Calculated properties

Task: estimate the r²SCAN+rVV10 result for polar o-ZrO2 co-doped on the cation sublattice with La (3.12%) and Nb (3.12%) (stress-free, one quasi-random Zr30LaNbO64 cell, single domain, axis 1 the long one and 3 along the polarization as counted from fluorite) (remark: not checked against measurements).
Answer: C44 85 GPa, C55 85 GPa and C66 121 GPa

Task: estimate the DFT-PBEsol result for Gd-substituted polar orthorhombic ZrO2 with Gd on 6.25% of cation sites and 1.56% of the O sites vacant to compensate it ((111) film at -2% biaxial strain, one quasi-random Zr30Gd2O63 cell, single domain, axis 1 the long one and 3 along the polarization as counted from fluorite) (remark: not checked against measurements; the polar phase is strongly distorted).
Answer: C44 57 GPa, C55 57 GPa and C66 89 GPa

Q: What does DFT (LDA) give for ZrO2:Ti (Pca2₁, Ti on 6.25% of cation sites) ((111) film at +1% biaxial strain, one quasi-random Zr30Ti2O64 cell, single domain, axis 1 the long one and 3 along the polarization as counted from fluorite) (remark: not checked against measurements)?
A: The C44 is 81 GPa, the C55 is 74 GPa and the C66 is 119 GPa.

Q: What does hybrid DFT (HSE06) give for 75% Zr-substituted polar orthorhombic HfO2 (Pca21) with layer-by-layer dopant filling of adjacent cation planes normal to b (stress-free, Zr24Hf8O64 cell, single domain, axis 1 the long one and 3 along the polarization as counted from fluorite) (remark: not checked against measurements)?
A: The C44 is 92 GPa, the C55 is 86 GPa and the C66 is 126 GPa.